Calculated properties

Compound, Symmetry, System, Theory, Remark, Result
VCo8, I4/mmm, "neutral H interstitial, 27-atom cell, V-rich", MS-B86bl, doubtful: it includes the strain energy of another functional's geometry, defect formation energy 0.4 eV
cubic BaSi2, -, "substitutional Be on the Si site (Be_Si), x_Be = 12.5%", r²SCAN+D3(BJ), doubtful, total magnetic moment per cell 0.156 Bohr magnetons; largest local spin magnetic moment μ_spin 0.053 Bohr magnetons
NaNiO2, Pmmn, "(100) slab, 11.2 Å thick", r2SCAN meta-GGA, -, nearest-neighbor distance averaged over all atoms 1.949 Å; vertical distance between the film's topmost and bottommost nuclei 10.04 Å; minimum atomic pair distance r_min 1.742 Å
NaLi3Au4Br8, R-3m, -, HSE06 hybrid DFT, -, calculated bandgap energy 3.9 eV
Sr3IrN3, P63/m, "neutral native Ir interstitial (Ir_i), 28-atom host supercell, chemical potentials taken from the elemental phases", DFT (PBEsol), -, defect formation energy 2.0 eV
Ir2SbAsS2, P21, -, r2SCAN meta-GGA, -, ΔE_f -0.6 eV per atom
Ba2IrAgN, P4/mmm, "C substituting for N, 1 in 6", r2SCAN meta-GGA, -, "a-axis lattice constant 5.812 Å; cell length c 3.790 Å; doped-site bond distance d_avg, averaged over the 2 nearest neighbours 1.887 Å; lattice volume change on a per-atom basis 0.703 %"
Pt2NiSi4, R-3m, "neutral Pt-on-Si antisite (9-fold site), 28-atom cell, from the pure elements", DFT (PBEsol), -, defect formation energy 0.6 eV
Sc3Rh2In4, P-6, "substitutional Al on the In site (Al_In) (12-fold site), 1 out of 12", r2SCAN meta-GGA, -, average DOS within approximately ±0.4 eV of the Fermi level 0.511 states/eV per atom
Mo4ReS8Se2, Cm, -, r²SCAN+D3(BJ), -, ΔE_f -0.9 eV per atom
VW4Si10, Fmmm, "(010) slab, 7.8 Å thick", rev-vdW-DF2, doubtful: it includes the strain energy of another functional's geometry, surface energy 2.6 J/m²
Cd2Zn3Se2Te3, Cm, -, HSE06 hybrid DFT, -, ΔE_f -0.7 eV per atom